ωB97X-D3(BJ) predicts that gaseous ZnEt2(thf)⁺ (doublet, cation of: diethyl(tetrahydrofuran)zinc) has a ZPE of 6.743 eV.